Calculated properties

Within DFT (PBEsol), CuAgBa2Te2F2 (space group P-4m2) (3 GPa) (remark: without LO-TO splitting) is found to have a highest-frequency Γ mode without LO–TO splitting of 256 cm-1. Within r2SCAN meta-GGA, Cu2InGaSe2Te2 (space group C2) (+3% biaxial strain in the (001) plane) (remark: without LO-TO splitting) is found to have a highest-frequency Γ mode without LO–TO splitting of 201 cm-1.